Simulation summary

| Crystal | System | Method | Result |
|---|---|---|---|
| gaseous AsH2(OMe) | name: methoxyarsine | ωB97M-V//ωB97X-D3(BJ) | proportion of As 4p character in the vertically ionised molecular orbital 62 %; proportion of H 1s character in the vertically ionised molecular orbital 15 %; proportion of As 4s character in the vertically ionised molecular orbital 15 %; RMS radius of the orbital vacated by vertical ionization 1.6 angstrom |
| gaseous As(OH)2 | name: dihydroxoarsenic | ωB97M-V//ωB97X-D3(BJ) | proportion of As 4p character in the vertically ionised molecular orbital 77 %; proportion of O 2p character in the vertically ionised molecular orbital 20 %; RMS radius of the orbital vacated by vertical ionization 1.6 angstrom |